DFT results

DFT (r2SCAN) predicts that A15 Nb<sub>3</sub>Te (at a temperature of 600 K) (remark: metallic, and in good metals electrons carry most of the heat; by r2SCAN, their part is 22 W/(m K) at 300 K; the lattice part leaves out scattering by electrons, so may be too high) has a κ<sub>ph</sub> of 9.8 W/(m·K), a κ<sub>L</sub> (isotopically pure) of 9.9 W/(m·K), a lattice thermal conductivity at a grain size of 100 nm of 7.9 W/(m·K), a phonon thermal diffusivity D<sub>ph</sub> of 4.4 mm²/s, a C<sub>V</sub> per unit volume of 2.23 MJ/(m³ K) and a specific-heat-weighted anharmonic phonon linewidth in percent of frequency of 0.65. r²SCAN+rVV10 gives alpha-beryllium dibromide (at a temperature of 300 K) a lattice contribution to the thermal conductivity parallel to a of 0.66 W/(m·K), a phonon thermal conductivity along b of 0.59 W/(m·K) and a phonon thermal conductivity parallel to c of 6.8 W/(m·K). DFT (r2SCAN) predicts that defect chalcopyrite manganese selenogallate (at a temperature of 300 K) has a lattice contribution to the thermal conductivity parallel to a of 5.7 W/(m·K), a phonon thermal conductivity along b of 5.7 W/(m·K) and a phonon thermal conductivity parallel to c of 8.0 W/(m·K). DFT (r2SCAN) gives BaY2PtO5 (space group P4/mbm) (at 300 K) a κ<sub>ph</sub> of 3.2 W/(m·K), a κ<sub>L</sub> (isotopically pure) of 3.2 W/(m·K), a lattice thermal conductivity at a grain size of 100 nm of 2.7 W/(m·K), a phonon thermal diffusivity D<sub>ph</sub> of 1.3 mm²/s, a C<sub>V</sub> per unit volume of 2.46 MJ/(m³ K) and a specific-heat-weighted anharmonic phonon linewidth in percent of frequency of 3.4. DFT (r2SCAN) gives cubic AgAl<sub>5</sub>S<sub>8</sub> (space group F-43m) (at a temperature of 600 K) a κ<sub>ph</sub> of 1.8 W/(m·K), a κ<sub>L</sub> (isotopically pure) of 1.8 W/(m·K), a lattice thermal conductivity at a grain size of 100 nm of 1.5 W/(m·K), a phonon thermal diffusivity D<sub>ph</sub> of 0.82 mm²/s, a C<sub>V</sub> per unit volume of 2.15 MJ/(m³ K) and a specific-heat-weighted anharmonic phonon linewidth in percent of frequency of 4.9. r²SCAN+rVV10 predicts that rhombohedral BaSrNI (space group R-3m) (at a temperature of 300 K) has a κ<sub>ph</sub> of 2.2 W/(m·K), a κ<sub>L</sub> (isotopically pure) of 2.2 W/(m·K), a lattice thermal conductivity at a grain size of 100 nm of 1.8 W/(m·K), a phonon thermal diffusivity D<sub>ph</sub> of 1.6 mm²/s, a C<sub>V</sub> per unit volume of 1.37 MJ/(m³ K) and a specific-heat-weighted anharmonic phonon linewidth in percent of frequency of 4.8. r²SCAN+U gives rhombohedral Mg<sub>2</sub>CrV<sub>3</sub>O<sub>8</sub> (space group R-3) (at a temperature of 600 K) a κ<sub>ph</sub> of 14 W/(m·K), a κ<sub>L</sub> (isotopically pure) of 14 W/(m·K), a lattice thermal conductivity at a grain size of 100 nm of 8.8 W/(m·K), a phonon thermal diffusivity D<sub>ph</sub> of 3.9 mm²/s, a C<sub>V</sub> per unit volume of 3.58 MJ/(m³ K) and a specific-heat-weighted anharmonic phonon linewidth in percent of frequency of 1.7. r²SCAN+U gives monoclinic Fe(SeO<sub>4</sub>)F (space group C2/c) (at a temperature of 600 K) a κ<sub>ph</sub> of 2.0 W/(m·K), a κ<sub>L</sub> (isotopically pure) of 2.0 W/(m·K), a lattice thermal conductivity at a grain size of 100 nm of 1.8 W/(m·K), a phonon thermal diffusivity D<sub>ph</sub> of 0.69 mm²/s, a C<sub>V</sub> per unit volume of 2.93 MJ/(m³ K) and a specific-heat-weighted anharmonic phonon linewidth in percent of frequency of 6.6. DFT (r2SCAN) gives monoclinic NbSb<sub>3</sub>O<sub>8</sub> (space group Pc) (at a temperature of 600 K) a κ<sub>ph</sub> of 1.8 W/(m·K), a κ<sub>L</sub> (isotopically pure) of 1.8 W/(m·K), a lattice thermal conductivity at a grain size of 100 nm of 1.7 W/(m·K), a phonon thermal diffusivity D<sub>ph</sub> of 0.63 mm²/s, a C<sub>V</sub> per unit volume of 2.88 MJ/(m³ K) and a specific-heat-weighted anharmonic phonon linewidth in percent of frequency of 5.9. DFT (r2SCAN) predicts that orthorhombic Ag<sub>2</sub>CdSiSe<sub>2</sub>S<sub>2</sub> (space group Fmm2) (at a temperature of 300 K) has a κ<sub>ph</sub> of 0.58 W/(m·K), a κ<sub>L</sub> (isotopically pure) of 0.58 W/(m·K), a lattice thermal conductivity at a grain size of 100 nm of 0.48 W/(m·K), a phonon thermal diffusivity D<sub>ph</sub> of 0.36 mm²/s, a C<sub>V</sub> per unit volume of 1.59 MJ/(m³ K) and a specific-heat-weighted anharmonic phonon linewidth in percent of frequency of 6.4. DFT (r2SCAN) predicts that triclinic AgMg(CO<sub>3</sub>)<sub>2</sub> (space group P-1) (at a temperature of 600 K) has a lattice contribution to the thermal conductivity parallel to a of 4.2 W/(m·K), a phonon thermal conductivity along b of 3.1 W/(m·K) and a phonon thermal conductivity parallel to c of 3.0 W/(m·K). r²SCAN+rVV10 gives 4H-lead diiodide (at a temperature of 300 K) a lattice contribution to the thermal conductivity parallel to a of 0.87 W/(m·K), a phonon thermal conductivity along b of 0.87 W/(m·K) and a phonon thermal conductivity parallel to c of 0.38 W/(m·K). r²SCAN+rVV10 predicts that rhombohedral RbLuS<sub>2</sub> (space group R-3m) (at a temperature of 300 K) has a lattice contribution to the thermal conductivity parallel to a of 6.0 W/(m·K), a phonon thermal conductivity along b of 6.0 W/(m·K) and a phonon thermal conductivity parallel to c of 3.3 W/(m·K). DFT (r2SCAN) predicts that tetragonal ZnRuSbO<sub>6</sub> (space group P4<sub>2</sub>nm) (at a temperature of 300 K) has a lattice contribution to the thermal conductivity parallel to a of 13 W/(m·K), a phonon thermal conductivity along b of 13 W/(m·K) and a phonon thermal conductivity parallel to c of 14 W/(m·K). DFT (r2SCAN) predicts that tetragonal Mg<sub>30</sub>CdZnO<sub>32</sub> (space group P4/mmm) (at a temperature of 600 K) has a lattice contribution to the thermal conductivity parallel to a of 11 W/(m·K), a phonon thermal conductivity along b of 11 W/(m·K) and a phonon thermal conductivity parallel to c of 10 W/(m·K). r²SCAN+rVV10 gives trigonal GaGeSe<sub>3</sub> (space group P-31m) (at a temperature of 300 K) a lattice contribution to the thermal conductivity parallel to a of 2.9 W/(m·K), a phonon thermal conductivity along b of 2.9 W/(m·K) and a phonon thermal conductivity parallel to c of 1.1 W/(m·K). DFT (r2SCAN) predicts that Sr3Ga2P4 (space group C2/c) (at 300 K) has a lattice contribution to the thermal conductivity parallel to a of 2.4 W/(m·K), a phonon thermal conductivity along b of 2.4 W/(m·K) and a phonon thermal conductivity parallel to c of 2.2 W/(m·K). DFT (r2SCAN) gives tetragonal BaSr<sub>2</sub>F<sub>6</sub> (space group I4/mmm) (at a temperature of 300 K) a lattice contribution to the thermal conductivity parallel to a of 6.4 W/(m·K), a phonon thermal conductivity along b of 6.4 W/(m·K) and a phonon thermal conductivity parallel to c of 4.1 W/(m·K). r²SCAN+rVV10 predicts that MgIn2Te4 (space group I-4) (at 300 K) has a κ<sub>ph</sub> of 2.8 W/(m·K), a κ<sub>L</sub> (isotopically pure) of 2.8 W/(m·K), a lattice thermal conductivity at a grain size of 100 nm of 1.7 W/(m·K), a phonon thermal diffusivity D<sub>ph</sub> of 2.5 mm²/s, a C<sub>V</sub> per unit volume of 1.13 MJ/(m³ K) and a specific-heat-weighted anharmonic phonon linewidth in percent of frequency of 1.1. r²SCAN+rVV10 predicts that Cd4Te3S (space group Pmm2) (at 300 K) has a κ<sub>ph</sub> of 3.1 W/(m·K), a κ<sub>L</sub> (isotopically pure) of 3.1 W/(m·K), a lattice thermal conductivity at a grain size of 100 nm of 1.6 W/(m·K), a phonon thermal diffusivity D<sub>ph</sub> of 2.5 mm²/s, a C<sub>V</sub> per unit volume of 1.25 MJ/(m³ K) and a specific-heat-weighted anharmonic phonon linewidth in percent of frequency of 2.6. DFT (r2SCAN) predicts that tetragonal AgPN<sub>2</sub> (space group I-42d) (at a temperature of 600 K) has a κ<sub>ph</sub> of 7.1 W/(m·K), a κ<sub>L</sub> (isotopically pure) of 7.2 W/(m·K), a lattice thermal conductivity at a grain size of 100 nm of 5.0 W/(m·K), a phonon thermal diffusivity D<sub>ph</sub> of 2.2 mm²/s, a C<sub>V</sub> per unit volume of 3.27 MJ/(m³ K) and a specific-heat-weighted anharmonic phonon linewidth in percent of frequency of 3.3. DFT (r2SCAN) predicts that phenakite-type beryllium phosphorus nitride (at a temperature of 300 K) has a lattice contribution to the thermal conductivity parallel to a of 79 W/(m·K), a phonon thermal conductivity along b of 79 W/(m·K) and a phonon thermal conductivity parallel to c of 120 W/(m·K). r²SCAN+U predicts that ScCrTeO6 (space group P-31c) (at 600 K) has a κ<sub>ph</sub> of 6.5 W/(m·K), a κ<sub>L</sub> (isotopically pure) of 6.6 W/(m·K), a lattice thermal conductivity at a grain size of 100 nm of 4.8 W/(m·K), a phonon thermal diffusivity D<sub>ph</sub> of 1.9 mm²/s, a C<sub>V</sub> per unit volume of 3.37 MJ/(m³ K) and a specific-heat-weighted anharmonic phonon linewidth in percent of frequency of 2.0. r²SCAN+U gives TaVO4 (space group P2/c) (at 600 K) a κ<sub>ph</sub> of 5.7 W/(m·K), a κ<sub>L</sub> (isotopically pure) of 5.7 W/(m·K), a lattice thermal conductivity at a grain size of 100 nm of 4.3 W/(m·K), a phonon thermal diffusivity D<sub>ph</sub> of 1.7 mm²/s, a C<sub>V</sub> per unit volume of 3.48 MJ/(m³ K) and a specific-heat-weighted anharmonic phonon linewidth in percent of frequency of 3.4. DFT (r2SCAN) gives Sr2TbRuO6 (space group P21/c) (at 300 K) a lattice contribution to the thermal conductivity parallel to a of 3.0 W/(m·K), a phonon thermal conductivity along b of 3.0 W/(m·K) and a phonon thermal conductivity parallel to c of 3.0 W/(m·K). r²SCAN+rVV10 gives Sr3Te2S (space group P-3m1) (at 600 K) a κ<sub>ph</sub> of 1.9 W/(m·K), a κ<sub>L</sub> (isotopically pure) of 1.9 W/(m·K), a lattice thermal conductivity at a grain size of 100 nm of 1.6 W/(m·K), a phonon thermal diffusivity D<sub>ph</sub> of 1.6 mm²/s, a C<sub>V</sub> per unit volume of 1.23 MJ/(m³ K) and a specific-heat-weighted anharmonic phonon linewidth in percent of frequency of 3.3. r²SCAN+rVV10 gives KYGeS4 (space group P21) (at 600 K) a κ<sub>ph</sub> of 0.69 W/(m·K), a κ<sub>L</sub> (isotopically pure) of 0.69 W/(m·K), a lattice thermal conductivity at a grain size of 100 nm of 0.63 W/(m·K), a phonon thermal diffusivity D<sub>ph</sub> of 0.42 mm²/s, a C<sub>V</sub> per unit volume of 1.63 MJ/(m³ K) and a specific-heat-weighted anharmonic phonon linewidth in percent of frequency of 6.5. DFT (r2SCAN) predicts that orthorhombic La<sub>2</sub>BiInO<sub>7</sub> (space group Imma) (at a temperature of 300 K) has a lattice contribution to the thermal conductivity parallel to a of 4.5 W/(m·K), a phonon thermal conductivity along b of 5.3 W/(m·K) and a phonon thermal conductivity parallel to c of 4.7 W/(m·K). DFT (r2SCAN) gives trigonal BaTiTeO<sub>6</sub> (space group P312) (at a temperature of 300 K) a lattice contribution to the thermal conductivity parallel to a of 5.9 W/(m·K), a phonon thermal conductivity along b of 5.9 W/(m·K) and a phonon thermal conductivity parallel to c of 3.4 W/(m·K). DFT (r2SCAN) predicts that monoclinic La<sub>2</sub>P<sub>3</sub>N<sub>7</sub> (space group C2/c) (at a temperature of 600 K) has a κ<sub>ph</sub> of 7.8 W/(m·K), a κ<sub>L</sub> (isotopically pure) of 7.8 W/(m·K), a lattice thermal conductivity at a grain size of 100 nm of 5.1 W/(m·K), a phonon thermal diffusivity D<sub>ph</sub> of 2.7 mm²/s, a C<sub>V</sub> per unit volume of 2.86 MJ/(m³ K) and a specific-heat-weighted anharmonic phonon linewidth in percent of frequency of 1.8. r²SCAN+rVV10 predicts that monoclinic Cu2HgSnTe3S (space group Cm, no. 8) (at 300 K) has a κ<sub>ph</sub> of 1.8 W/(m·K), a κ<sub>L</sub> (isotopically pure) of 1.8 W/(m·K), a lattice thermal conductivity at a grain size of 100 nm of 1.1 W/(m·K), a phonon thermal diffusivity D<sub>ph</sub> of 1.3 mm²/s, a C<sub>V</sub> per unit volume of 1.45 MJ/(m³ K) and a specific-heat-weighted anharmonic phonon linewidth in percent of frequency of 2.9. r²SCAN+rVV10 gives rhombohedral Bi<sub>2</sub>Ge<sub>2</sub>Te<sub>5</sub> (space group R3m) (at a temperature of 300 K) a lattice contribution to the thermal conductivity parallel to a of 1.9 W/(m·K), a phonon thermal conductivity along b of 1.9 W/(m·K) and a phonon thermal conductivity parallel to c of 0.37 W/(m·K).